According to DFT (PBE), ordered Hf₀.₅Zr₀.₅O₂ [No. 115] (+2.4% (001) biaxial strain) has a lattice parameter a of 3.698 angstrom, a c of 5.218 angstrom, a ρ_calc of 7.765 g cm⁻³, a nearest-neighbor distance averaged over all atoms of 2.099 angstrom, a smallest first-neighbour distance of zirconium of 2.102 angstrom and a distance from zirconium to the furthest atom in its first coordination sphere of 2.102 angstrom.
According to PBE+D3(BJ), MoW3S8 [Imm2] (-0.8% biaxial strain in the (001) plane) has a lattice parameter a of 3.127 angstrom, a length of lattice vector b of 24.03 angstrom, a c of 5.472 angstrom, a ρ_calc of 7.299 g cm⁻³, a nearest-neighbor distance averaged over all atoms of 2.400 angstrom and a smallest first-neighbour distance of molybdenum of 2.396 angstrom.